Q: What does ωB97M-V//ωB97X-D3(BJ) give for the product complex of the gas-phase protolysis Rh(hfac)(CO)2 + HI → RhI(CO)2 + Hhfac (singlet; Hhfac: hexafluoroacetylacetone (enol), hfac: hexafluoroacetylacetonate) (remark: not checked against measurements)?
A: The ΔH_298 with respect to the isolated reactants is -29.8 kJ mol⁻¹.

Q: What does r2SCAN meta-GGA give for the C(B)–Si(B) pair in zinc-blende boron nitride (most favourable atomic arrangement for each defect charge) (remark: not checked against measurements)?
A: The lowest eigenvalue of the elastic dipole tensor in charge state 0 (positive for lattice expansion) is 7.4 eV, the second-largest principal component of the elastic dipole tensor for charge state 0 (positive if the defect expands the lattice) is 16.1 eV and the highest principal component of the elastic dipole tensor, P_max (charge state 0, positive for expansion of the host) is 37.2 eV.

Q: What does PBEsol on r²SCAN geometries give for one impact of a neutral 5 eV F atom on single-layer MoS2 (incident along the normal, aimed at a point 0.1 Å from the highest Mo atom, on a line that passes 1.77 Å from S at the top and 1.80 Å from S at the top, slab at 0 K, at the moment of the greatest force on the projectile) (remark: not checked against measurements; one trajectory, not a mean)?
A: The potential energy relative to the slab at rest and the projectile at infinity is 2.36 eV.

Q: What does r²SCAN+rVV10//rev-vdW-DF2 give for Br loss from SiBr2Cl2* to give SiBrCl2* and Br* on the Si-terminated (210) facet of HfSi (axis convention b < c < a) (remark: not checked against measurements)?
A: The ΔrE for separately adsorbed species is -2.26 eV.